Simulation summary

When a neutral H interstitial in AgGeAsO5 in C2/c (32-atom cell, from the pure elements) is calculated with DFT (LDA) (remark: doubtful: it includes the strain energy of another functional's geometry), the energy of formation is -0.05 eV. When the (100) surface of TiNb7 in No. 139 (d_slab = 9.2 Å) is calculated with r²SCAN+SOC, the D(E) averaged from about 0.2 eV below to about 0.2 eV above E_F is 1.423 states/eV per atom. When a neutral Mg vacancy (next to 12 Mg) in Mg3Zr in P4/mmm (48-atom cell, Zr-rich) is calculated with MACE-MPA-0 (machine-learned potential) (remark: doubtful: it relaxed to a cell whose proportions differ from the given one's by over 8%), the energy of formation is 0.92 eV. We ran HISS on Pd2Te3 in No. 164 and found that its D(E) averaged from about 0.4 eV below to about 0.4 eV above E_F is 0.415 states/eV per atom.